Simulation summary

Crystal	Symmetry	System	Functional	Remark	Result
YZrBi	I4/mmm, no. 139	-	GGA-PBEsol	-	surface energy of the lowest termination of the easiest face 0.64 J/m²; work function of the lowest termination of the easiest face 4.05 eV
HfTaN2	Pbcm	interstitial Se	r²SCAN	with one N atom pushed out of its site, with the framework broken	binding energy of one added Se atom -7.23 eV
SrIr4Ge6(310)	I-42m, no. 121	-	r²SCAN	-	surface energy 1.31 J/m2
SrGaAlSe4	P4/nbm, no. 125	-	TASK	-	calculated excess of the least direct gap over the band gap in TASK 0.34 eV
Li3AlH6	R-3, no. 148	-	r²SCAN	-	shear modulus 26 GPa; Young's modulus 63 GPa
YMg2Ga4(010)	Immm, no. 71	-	r²SCAN	on (010), next to Ga	energy of H2's fragments side by side in r2SCAN 0.23 eV
CaPdAs	Pnma	-	r²SCAN	-	magnetic moment 0.00 μB/atom
Sr5Ga6O14	P21/c, no. 14	Au at an interstitial site	r2SCAN, against HSE06's band edges	-	defect's donor level, below the conduction-band bottom 1.21 eV; defect's deepest level, from the nearer band edge 1.21 eV; defect's acceptor level, above the valence-band top 3.55 eV